DFT results

At the harmonic transition-state theory on r2SCAN+rVV10//rev-vdW-DF2 level, fluorine transfer from adsorbed SiF2I2 to the Si-terminated (10-11) surface of hexagonal MoSi2 to form adsorbed SiFI2 (remark: the same calculation in rev-vdW-DF2 missed its lab check on barriers) shows a log10 of the forward rate constant in s⁻¹ at 200 °C of 3.1, a log10 of the forward rate constant in s⁻¹ at 300 °C of 4.7, a log10 of the forward rate constant in s⁻¹ at 400 °C of 5.9 and a log10 of the reactive sticking probability at 300 °C of -7.8.
According to ωB97M-V//ωB97X-D3(BJ), the gas-phase dissociative electron attachment e⁻ + Rh(EtCp)(cod) → Rh(cod) + EtCp⁻ (cod: 1,5-cyclooctadiene) (remark: not checked against measurements) has a thermodynamic threshold energy at 0 K of 2.29 eV.
According to r2SCAN+rVV10, the etch step (*Ge)2(*GeH)GeF + HF(g) → (*Ge)2GeF2 + *GeH2 (HF breaking the Ge-Ge dimer bond) on H/Ge(100)-(2×1) with H-Ge-Ge-H dimers (simulation cell of 1.28 nm²) has a ZPE correction to the activation energy from the adsorbed state of -0.08 eV, a zero-point vibrational energy (ZPVE) contribution to the transition state energy relative to isolated reactants of 0.00 eV, a zero-point contribution to the adsorption energy of the reactant of 0.07 eV and a change in zero-point energy from the separated reactants to the product of 0.01 eV.
According to r2SCAN+rVV10, an isolated slab with 8 metal-atom layers built from bulk P42/nmc Hf0.5Zr0.5O2 in the (110) orientation (indices defined for lattice constants 3.6, 3.6, 5.2 Å, hafnium and zirconium occupying alternate planes, nothing adsorbed) (remark: not checked against measurements; it may have no barrier to the lower form; only metastable) has an average Bader charge per cation in cation layer 1 from each surface, both sides averaged of 2.60 e, an average Bader charge per cation in cation layer 2 from each surface, both sides averaged of 2.67 e, an average Bader charge per cation in cation layer 3 from each surface, both sides averaged of 2.67 e and an average Bader charge per cation in cation layer 4 from each surface, both sides averaged of 2.68 e.
According to r2SCAN ΔSCF on r2SCAN+rVV10 geometries, an O atom (in a molecule with no bond to the surface; bonded to 2 H; accepting 2 H bonds from O, donating an H bond to O) of intact adsorbed H2O on α-cristobalite SiO2(101) with 4.9 Q³ silanols/nm² (coverage = 0.61/nm2) (remark: its lab check passed, but had no case like this) has an O 1s core-level binding energy (CLBE, from the surface's pre-adsorption vacuum level, aligned to one measured peak) of 539.80 eV, an O 1s CLS relative to the substrate component of 1.83 eV, a ΔBE_initial(O 1s) vs. substrate peak of 0.77 eV and a final-state (screening) contribution to the O 1s binding energy shift from the substrate line of 1.06 eV.
According to r2SCAN+rVV10, the reaction Si-O + H2O → Si-OH + H-O of one molecule with one Si-O bond in CH2-bridged OSG (SiCOH) with CH2 at 25% of the bridging sites (modeled as Si32C16O48H32) (for one representative 1.63 Å Si–O bond, attacked Si coordinated by 4 O, leaving O by 2 Si, Si–O–Si angle 144°) (remark: this method missed its lab check on reaction energies; the glass is a bond-switching model) has a reaction Gibbs energy at 25 °C and 1 bar partial pressure of each gas of 1.13 eV, a reaction Gibbs energy at 400 °C and 1 bar partial pressure of each gas of 1.74 eV and a reaction Gibbs energy at 900 °C and 1 bar partial pressure of each gas of 2.50 eV.
At the r2SCAN-D4//ωB97X-D3(BJ) level, the gas-phase dissociative electron attachment e⁻ + AgMe → Ag⁻ + CH3 (remark: not checked against measurements) shows a thermodynamic threshold energy at 0 K of 0.52 eV.
According to LC-ωPBE-D3(BJ)/SMD//B3LYP-D4 with no outer waters, the aqueous conversion of [Fe(C3H2O4)(OH)(H2O)3] (octahedral, sextet, ligand bound by 2 carboxyl O) to [Fe(C3H2O4)(OH)(H2O)2] (trigonal bipyramidal, sextet, ligand bound by 2 carboxyl O) (balanced by liquid water; ligand, in any protonation state: malonate) (remark: not checked against measurements) has a ΔG° at 25 °C of -3.3 kJ/mol.
According to r2SCAN on HSE06 geometries, Sn on In's site next to a vacancy of In in InGaZnO4 (P2/m) (Ga and Zn ordered in rows, charge -1, spin 1/2, on the In site with 6 O at a mean 2.19 Å and the In site with 6 O at a mean 2.19 Å, about C1 symmetry, nucleus: In with 6 O at 2.13 to 2.22 Å, 5.06 Å from the atom with the most spin) (remark: the isotropic part lacks core polarization) has a Fermi contact hyperfine parameter a of ¹¹⁵In of -7.83 MHz and a b(¹¹⁵In) (A∥ = a + 2b) of 0.27 MHz.
According to optB88-vdW//rev-vdW-DF2, the surface reaction CCHCHCHCCHO(ads) + O(ads) → CCCHCHCCHO(ads) + OH(ads) on Mo(111) (remark: the same calculation in rev-vdW-DF2 missed its lab check) has an activation barrier with respect to the separately adsorbed reactants of 1.15 eV.
At the PBEsol level, the band of the O-H stretch of OH bonded to two Zr (the lower in wavenumber of 2 such; one mode per cell) at the reacting site after the step O-H* + MoO2Cl2 → O-MoO2Cl* + HCl on hydroxylated monoclinic ZrO2(-111), with 4.5 bridging OH per nm² (1.3 nm² cell) (remark: not checked against measurements; the product may have lower forms; rough, from few k-points) shows an IR intensity per cell summed over both in-plane directions of 22 km/mol.
At the HISS level, an O vacancy near the interface of Hf0.5Zr0.5O2 on SiO2 on Si(001) (4.6 Å into the amorphous Hf0.5Zr0.5O2 from interface 2, the first interface of SiO2 with Hf0.5Zr0.5O2, total charge +1, reaction: H in the O vacancy → the vacancy + H on a nearby anion) (remark: one path at one site in one model; an end point may not be fully relaxed; the path dips below its start; the reactants have a lower arrangement; the end differs between HSE06 and r2SCAN; not checked against measurements) shows an EFS − EIS of 0.95 eV.
According to PBE0-D3(BJ)//ωB97X-D3(BJ), the gas-phase dissociative electron attachment e⁻ + MoMeF2 → MoMeF⁻ + F (remark: not checked against measurements; a ground state's spin is unsure) has a thermodynamic threshold energy at 0 K of 4.36 eV.
At the PBEsol on rescaled r2SCAN geometries level, a free-standing 0.71 nm thick (100) film of CoSi2 (Fm-3m) (5 atomic layers, Si-terminated on both sides, ordered H adlayer of 7.1 atoms/nm² on the top surface, T = 300 K, transport along [011]) (remark: not checked against measurements) shows a ballistic electrical conductance per unit width with a rigid -0.2 eV shift of the Fermi level of 7.44 G₀/nm, a ballistic electrical conductance per unit width with a rigid -0.1 eV shift of the Fermi level of 6.76 G₀/nm, a ballistic electrical conductance per unit width with a rigid +0.1 eV shift of the Fermi level of 7.01 G₀/nm and a ballistic electrical conductance per unit width with a rigid +0.2 eV shift of the Fermi level of 7.66 G₀/nm.
According to ωB97M-V/SMD//B3LYP-D4, the aqueous cleavage of the Si-Si bond of Si(SiH3)(NH2)(OH)-SiH3 (a cluster model of silicon with nitrogen) by OH⁻ (associative pathway, 3 additional explicit waters, etchant concentration 1 mol/L) (remark: this method missed its lab check) has a Gibbs free energy of the product complex relative to the separated reactants at 25 °C of -111.9 kJ/mol.
According to r2SCAN-D4//ωB97X-D3(BJ), the gas-phase dissociative electron attachment e⁻ + AsH2(SiMe3) → AsH2 + SiMe3⁻ (remark: not checked against measurements) has a thermodynamic threshold energy at 0 K of 2.12 eV.
At the ωB97M-V//r2SCAN+rVV10 level, the reaction N-HfCl2(NH2)* + NH3 → N-HfCl(NH2)2* + HCl (co-reactant's ligand exchange; following N-H* + HfCl4 → N-HfCl3* + HCl and then N-HfCl3* + NH3 → N-HfCl2(NH2)* + HCl; the grafted Hf is bonded to one N and three NH2 of the surface) on β-Si3N4(0001) bearing 6.0 NH2 groups and 6.0 NH groups per nm² (A = 1.50 nm² per surface cell) (remark: r2SCAN+rVV10 missed its lab check on barriers) shows an activation energy from an intermediate of 1.25 eV, a saddle-point energy relative to the separated reactants of 0.67 eV, a reverse activation energy from the adsorbed products of 1.07 eV and an energetic span δE, max(Ej − Ei) with state j after state i, desorption included of 1.90 eV.
According to transition-state theory on optB88-vdW//r2SCAN+rVV10, the reaction HfCp(NMe2)3 → C11H22HfN3* + H* (by C-H scission; HfCp(NMe2)3 = (cyclopentadienyl)tris(dimethylamido)hafnium) at a full inhibitor layer of hexafluoroacetylacetone (enol) (bound by Hhfac → C5HO2F6* + ½ H2; 2.7 per nm²), less one molecule per cell, on clean (111) surface of copper (10 Pa gas pressure, 1.48 nm² cell) (remark: not checked against measurements; a product has no bond to the surface, and might desorb; an unconfirmed saddle; assumes that the H is carried off; the inhibitors move aside, over an unknown barrier; with estimated vibrations) has a log10 of the site-normalised net rate (s⁻¹) at 150 °C, parallel reactions not considered of 4.1, a log10 of the site-normalised net rate (s⁻¹) at 250 °C, parallel reactions not considered of 4.1 and a log10 of the site-normalised net rate (s⁻¹) at 350 °C, parallel reactions not considered of 3.9.
At the HSE06 level, interstitial Si in zinc-blende SiGe (F-43m) (an ordered alloy, charge -1, spin 1/2, about C1 symmetry, nucleus: Si with 4 Ge at 2.38 to 2.40 Å, 5.17 Å from the atom with the most spin, the lower in isotropic coupling's size of 2 such) (remark: the state is in doubt; probably depends on the cell's size) shows a net spin within the atom's Voronoi cell of 0.011 electrons, a Ns↑ − Ns↓ in the atom's PAW sphere of 0.004 electrons and a PAW-sphere p spin population of the atom of 0.002 electrons.
At the transition-state theory on rev-vdW-DF2//r2SCAN+rVV10 level, the reaction WCl5 → WCl4* + Cl* at a full inhibitor layer of aniline (bound by aniline → C6H6N* + ½ H2; 4.5 per nm²), less one molecule per cell, on pristine (100) surface of TiN (10 Pa gas pressure, 1.78 nm² cell) (remark: not checked against measurements; from a constrained structure, not a true saddle; the adsorbed precursor is ionized, so this holds only at about one per cell; with estimated vibrations) shows a log10 of the site-normalised net rate (s⁻¹) at 250 °C, parallel reactions not considered of 4.1, a log10 of the site-normalised net rate (s⁻¹) at 400 °C, parallel reactions not considered of 4.0 and a log10 of the site-normalised net rate (s⁻¹) at 550 °C, parallel reactions not considered of 4.0.
According to CCSD(T)//ωB97X-D3(BJ), gaseous MoCpH (name: (cyclopentadienyl)hydridomolybdenum) (remark: not checked against measurements; a ground state's spin is unsure) has a VIE of 6.64 eV, an AIE of 6.41 eV and an AEA of 0.89 eV.
At the HSE06 level, a C DB backed by three Si atoms near the interface of SiO2 with the polar faces of 4H-SiC, interface model 2 (interface 2 (SiO2 on the carbon face, (000-1), of 4H-SiC), 0.9 Å into the 4H-SiC) (remark: one site in one model; one charge is only metastable; this method failed its lab check) shows a thermodynamic transition level ε(+1/0) relative to the 4H-SiC valence band maximum of -0.25 eV, an EC − ε(+1/0) of 4H-SiC of 3.39 eV, a Fermi level above the amorphous SiO2 VBM at which charge states +1 and 0 have equal formation energy of 2.47 eV and an energy from the +1/0 transition level up to the amorphous SiO2 CBM of 5.00 eV.
According to r2SCAN with HSE06 band edges, interstitial F in cubic SrTiO3 (Pm-3m) (with the pure elements as reservoirs) (remark: a lower state may be missing; not checked against measurements) has a formation energy with the Fermi level at midgap of -0.77 eV and a most stable charge state with the Fermi level at midgap of 1 e.
At the harmonic transition-state theory on optB88-vdW//rev-vdW-DF2 level, the reaction BBB* → B2* + B* on Al-terminated θ-CuAl2(001) (remark: the same calculation in rev-vdW-DF2 missed its lab check on barriers; the saddle has no imaginary mode on a rigid slab) shows a log10 of the forward rate constant in s⁻¹ at 200 °C of 5.7, a log10 of the forward rate constant in s⁻¹ at 300 °C of 7.0, a log10 of the forward rate constant in s⁻¹ at 400 °C of 7.9 and a log10 of the reverse rate constant in s⁻¹ at 300 °C, per site at unit coverages of 8.2.
At the r2SCAN+rVV10 level, the etch step (*Si)3Si(CH3) + HCl(g) → (*Si)2SiCl(CH3) + *SiH (HCl breaking the Si-Si back bond) on Si(111), with one CH3 on each top Si atom (1.15 nm² cell) shows a transition-state shift in the cell's outward dipole moment, referenced to the surface before the step of -0.64 e Å, a Hirshfeld (stockholder) charge of the reacting chlorine atom in the activated complex of -0.29 e, a Hirshfeld (stockholder) charge of the reacting hydrogen atom in the activated complex of -0.04 e and a shift in the cell's outward dipole moment in the adsorbed-product state, referenced to the surface before the step of -0.12 e Å.
At the PBEsol level, a 5-atom Cu cluster on bare rutile TiO2(110) (unreacted with the surface) (remark: the same calculation in r2SCAN+rVV10 missed its lab check; depends on the slab's thickness) shows an energy of the heaped or upright form less the flat-lying form of 0.54 eV.
According to B2GP-PLYP-D3(BJ)//ωB97X-D3(BJ), Cl⁺ fragment ion production via e⁻ + ReO2Cl3 → ReO2Cl2 + Cl⁺ + 2e⁻ in the gas phase (remark: not checked against measurements) has a thermodynamic threshold energy at 0 K of 15.05 eV.
At the HSE06 level, Tl2Mg5 (Ibam) (r2SCAN-relaxed structure, c < a < b) shows a ballistic conductance per unit area across the (001) plane of 0.438 ×10¹⁵ S/m², a ballistic conductance per unit area across the (100) plane of 0.427 ×10¹⁵ S/m², a ballistic conductance per unit area across the (010) plane of 0.478 ×10¹⁵ S/m², a ballistic conductance per unit area across the (110) plane of 0.452 ×10¹⁵ S/m², a ballistic conductance per unit area across the (101) plane of 0.451 ×10¹⁵ S/m² and a ballistic conductance per unit area across the (011) plane of 0.444 ×10¹⁵ S/m².
According to r2SCAN, Cr in an interstitial position (Cr_{i}) in rock-salt MgO has a distance between Cr and its nearest neighbor O in the +3 charge state of 1.90 Å, a distance between Cr and its nearest neighbor O in the +2 charge state of 1.91 Å, a distance between Cr and its nearest neighbor O in the +1 charge state of 1.91 Å and a distance between Cr and its nearest neighbor O in the 0 charge state of 1.88 Å.
At the PBE0-D3(BJ)//ωB97X-D3(BJ) level, the ion-pair process e⁻ + YCl3(NH3) → [YCl3]⁻ + [NH3]⁺ + e⁻ (gas phase) (remark: not checked against measurements) shows a thermodynamic threshold energy at 0 K of 9.93 eV.
At the HSE06 on r2SCAN geometries (VASP) level, Sb on Al's site at the intrinsic stacking fault on (111) in AlP (F-43m) (charge 0, relative to its site in the bulk) (remark: not checked against measurements) shows a site energy at 0.4 Å from the fault center toward the cation face (hexagonal stacking) of -0.218 eV and a site energy E_site in hexagonal (ABA) stacking at a distance of 2.8 Å from the central plane of the fault in the anion-face direction of -0.046 eV.
According to r2SCAN + transition-state theory with a kT/h prefactor, an interface-adjacent O vacancy for o-Hf0.5Zr0.5O2(100) on a-Al2O3 (0.7 Å into the amorphous Al2O3 from interface 1, total charge +2, reaction: H in the O vacancy + H on a nearby anion → the vacancy + H2) (remark: one path at one site in one model; not checked against measurements) has a base-10 logarithm of the reverse rate constant (s⁻¹) including zero-point energy at 125 °C of 10.7 and a base-10 logarithm of the reverse rate constant (s⁻¹) including zero-point energy at 400 °C of 11.9.